Simulation summary

DFT-r2SCAN predicts that La2FeGa6 (space group Fm-3m) has a formation energy of -0.56 eV atom⁻¹.
r2SCAN+U predicts that CsNa2FeF6 (space group C2/m) has a density ρ of 3.04 g cm⁻³ and a decomposition energy ΔE<sub>d</sub> (compound minus competing phases) of 176 meV per atom.
DFT-HSE06 predicts that Ni2In-type strontium fluoride has a calculated band gap of 8.16 eV.
DFT-r2SCAN gives potassium hexafluorobismuthate (space group P-31c) a net magnetic moment μ of 0.00 μB per atom.
DFT-PBE gives ordered Cs<sub>0.5</sub>Rb<sub>0.5</sub>SrF<sub>3</sub> (space group R3) a density ρ of 3.56 g cm⁻³, a decomposition energy ΔE<sub>d</sub> (compound minus competing phases) of 34 meV per atom and an E<sub>coh</sub> per atom of 4.55 eV atom⁻¹.
DFT-r2SCAN gives Fe2IrTcO8 (space group P-1) a density ρ of 7.03 g cm⁻³, a decomposition energy ΔE<sub>d</sub> (compound minus competing phases) of 47 meV per atom, an E<sub>coh</sub> per atom of 5.18 eV atom⁻¹ and a N(E<sub>F</sub>) of 0.25 per eV per atom.
DFT-PBE gives Li<sub>5</sub>AlSi<sub>2</sub> (space group P-4m2) a mean atomic volume of 14.3 Å^3/atom.
DFT-r2SCAN predicts that Nb2Os (space group I4/mmm) has a K<sub>0</sub> of 247 GPa.
DFT-PBE gives MgSn (space group P4/mmm) a net magnetic moment μ of 0.00 μB per atom.
DFT-r2SCAN gives YbYAs (space group I4/mmm) a formation energy of -1.04 eV atom⁻¹.
DFT-PBE predicts that scandium tellurate (space group P4<sub>2</sub>/mnm) has a formation energy of -2.42 eV atom⁻¹.
DFT-r2SCAN gives CaTaS<sub>3</sub> (space group Cmcm) a mean atomic volume of 21.1 Å^3/atom.
r2SCAN+U gives MgCoF<sub>5</sub> (space group C2/c) a highest magnetic moment on any atom of 3.12 Bohr magnetons, a magnetic polarization J of 0.00 T and a min(E<sub>non</sub>-FM) − E<sub>FM</sub> of -14 meV per magnetic atom.
DFT-r2SCAN gives Ba2Cu2MnO2Se2 (space group I4/mmm) a mean atomic volume of 18.7 Å^3/atom.
DFT-HSE06 predicts that BeSiP<sub>2</sub> (space group P-4m2) has a calculated band gap of 1.67 eV.
r2SCAN+U gives Mn<sub>4</sub>O<sub>5</sub> (space group P2<sub>1</sub>/m) a highest magnetic moment on any atom of 4.02 Bohr magnetons, a magnetic polarization J of 0.91 T, an absolute spin polarisation at the Fermi level of 100 % and a min(E<sub>non</sub>-FM) − E<sub>FM</sub> of -32 meV per magnetic atom.
DFT-r2SCAN predicts that NaCaSb (space group Pnma) has a density ρ of 3.52 g cm⁻³, a decomposition energy ΔE<sub>d</sub> (compound minus competing phases) of -31 meV per atom and an E<sub>coh</sub> per atom of 2.87 eV atom⁻¹.
r2SCAN+rVV10 gives strontium hydride chloride (space group P4/nmm) a density ρ of 3.57 g cm⁻³, a decomposition energy ΔE<sub>d</sub> (compound minus competing phases) of -55 meV per atom and an E<sub>coh</sub> per atom of 3.75 eV atom⁻¹. Experimentally, it has a density of 3.48 g/cm³ (PbClF type, 298 K).
DFT-PBE gives distrontium cerate (space group I4/mmm) a net magnetic moment μ of 0.00 μB per atom.
DFT-r2SCAN predicts that LiCaYF6 (space group P-3) has a formation energy of -4.10 eV atom⁻¹.
DFT-r2SCAN predicts that SrGeOsO<sub>5</sub> (space group C2/c) has a calculated E<sub>g</sub>^dir of 0.76 eV.
DFT-r2SCAN gives Be<sub>2</sub>AlF<sub>7</sub> (space group I4/mmm) a net magnetic moment μ of 0.00 μB per atom.
PET-MAD, quasi-harmonic to first order (on a structure that the potential relaxed and DFT didn't) predicts that Ba(OH)<sub>2</sub>·H<sub>2</sub>O (space group Pm) has an average linear thermal expansion coefficient at 300 K (machine-learning potential) of 18.7 ×10⁻⁶ K⁻¹ and a MLIP-predicted mode-averaged Gruneisen parameter at T = 300 K of 0.96.
r2SCAN+U+V gives Mn<sub>3</sub>W<sub>2</sub>Cl<sub>12</sub> (space group P31m) (element: W) a mean U_LR (r2SCAN) of 2.83 eV and an average intersite interaction V with the ligands from r2SCAN linear-response theory of 0.12 eV.
DFT-r2SCAN predicts that Ba<sub>2</sub>PbSbO<sub>6</sub> (space group R-3) has a density ρ of 7.50 g cm⁻³, a decomposition energy ΔE<sub>d</sub> (compound minus competing phases) of -2 meV per atom, an E<sub>coh</sub> per atom of 4.82 eV atom⁻¹ and a N(E<sub>F</sub>) of 0.12 per eV per atom.
DFT-r2SCAN predicts that BaMnBiAs (space group I4/mmm) has a density ρ of 6.76 g cm⁻³, a decomposition energy ΔE<sub>d</sub> (compound minus competing phases) of 43 meV per atom, an E<sub>coh</sub> per atom of 3.48 eV atom⁻¹ and a N(E<sub>F</sub>) of 0.06 per eV per atom.
r2SCAN+rVV10 predicts that Cu<sub>2</sub>MoTe<sub>4</sub> (space group I-42m) has a calculated smallest direct bandgap minus fundamental bandgap of an isolated layer of 0.48 eV, a monolayer ionization potential of 4.80 eV, a vacuum-level shift from one side of a freestanding layer to the other of 0.00 eV, a calculated bandgap difference ΔE<sub>g</sub> (isolated layer minus bulk crystal) of 0.03 eV and a net magnetic moment per unit area of a freestanding monolayer of 0 μB per nm².
DFT-r2SCAN predicts that Sb<sub>2</sub>SeS<sub>2</sub> (space group P2<sub>1</sub>) has a net magnetic moment μ of 0.00 μB per atom.
DFT-r2SCAN gives LuAlF<sub>6</sub> (space group P-31c) a mean atomic volume of 12.6 Å^3/atom.
DFT-r2SCAN gives LiAgTe (space group F-43m) a net magnetic moment μ of 0.00 μB per atom.
DFT-r2SCAN gives monoclinic TaNi<sub>3</sub> a net magnetic moment μ of 0.00 μB per atom.
r2SCAN+rVV10 predicts that Rb<sub>2</sub>TeS<sub>2</sub> (space group C2/c) has a calculated band gap of 1.25 eV.